GGA-PBEsol predicts that Ti4TaRu (C2/m) has a lowest zone-center optical phonon frequency (negative if imaginary) of 121.1 cm-1.
rigid-ion Morse (force field) gives ZnSi2O5 (Cmcm) (remark: doubtful: it relaxed to a cell whose proportions differ from the given one's by over 8%) a lowest zone-center optical phonon frequency (negative if imaginary) of -65.38 cm-1.
SevenNet-0 (machine-learned potential) predicts that PdPt2Ca4 (R-3m) has a lowest zone-center optical phonon frequency (negative if imaginary) of 52.18 cm-1.
PET-OMAD-S (machine-learned potential) predicts that AlScYMg (F-43m) has a lowest zone-center optical phonon frequency (negative if imaginary) of 179.1 cm-1.
GGA-PBEsol predicts that NbZr2Si2 (P4/mbm) has a lowest zone-center optical phonon frequency (negative if imaginary) of 128.1 cm-1.
GGA-PBEsol predicts that Al3Ru2Mg (P4/mmm) has a lowest zone-center optical phonon frequency (negative if imaginary) of 113.7 cm-1.
GGA-PBEsol gives Sn3IrCa (I4mm) a lowest zone-center optical phonon frequency (negative if imaginary) of 46.96 cm-1.
PET-OMat-S (machine-learned potential) gives Cd3SSeTe (Cc) a lowest zone-center optical phonon frequency (negative if imaginary) of 32.89 cm-1.
PET-OMAD-S (machine-learned potential) predicts that Y2Sc2Ge2N (I4/mmm) has a lowest zone-center optical phonon frequency (negative if imaginary) of 103.3 cm-1.
GGA-PBEsol predicts that CdNaAs (F-43m) has a lowest zone-center optical phonon frequency (negative if imaginary) of 130.4 cm-1.
GGA-PBEsol predicts that NaK2I3 (Immm) has a lowest zone-center optical phonon frequency (negative if imaginary) of 41.07 cm-1.
PET-MAD-S 1.6 (machine-learned potential) predicts that ZnPdTi2 (I4/mmm) has a lowest zone-center optical phonon frequency (negative if imaginary) of 138.9 cm-1.
GGA-PBEsol predicts that PdYAs (Pnma) has a lowest zone-center optical phonon frequency (negative if imaginary) of 75.84 cm-1.
PET-OMat-S (machine-learned potential) predicts that Zn6MnMg (Amm2) (remark: doubtful: it relaxed to a cell whose proportions differ from the given one's by over 8%) has a lowest zone-center optical phonon frequency (negative if imaginary) of 42.53 cm-1.
GGA-PBEsol gives Ga5MnSc6 (Immm) a lowest zone-center optical phonon frequency (negative if imaginary) of 48.28 cm-1.
PET-MAD-S 1.6 (machine-learned potential) gives Y3Rh2PdIn3 (P-62m) a lowest zone-center optical phonon frequency (negative if imaginary) of 69.62 cm-1.
PET-OMat-S (machine-learned potential) gives ZnCoRhTa (F-43m) a lowest zone-center optical phonon frequency (negative if imaginary) of 158.0 cm-1.
PET-OMat-S (machine-learned potential) gives Sc2Se3 (P21/m) a lowest zone-center optical phonon frequency (negative if imaginary) of 57.60 cm-1.
GGA-PBEsol gives CuNi2Hf (I4/mmm) a lowest zone-center optical phonon frequency (negative if imaginary) of 136.4 cm-1.
GGA-PBEsol gives Ga4HgAs4S (R3m) a lowest zone-center optical phonon frequency (negative if imaginary) of 26.20 cm-1.
PET-OMat-S+D3(BJ) (machine-learned potential) gives InAgSTe (Cc) a lowest zone-center optical phonon frequency (negative if imaginary) of 24.14 cm-1.
GGA-PBEsol predicts that MoTaAs2 (P-3m1) has a lowest zone-center optical phonon frequency (negative if imaginary) of 153.8 cm-1.
MACE-MPA-0 (machine-learned potential) predicts that BiLi2RbCl6 (R-3) has a lowest zone-center optical phonon frequency (negative if imaginary) of 40.91 cm-1.
MACE-MPA-0+D3(BJ) (machine-learned potential) predicts that Zn3Mg2S4Te (R3m) has a lowest zone-center optical phonon frequency (negative if imaginary) of 12.03 cm-1.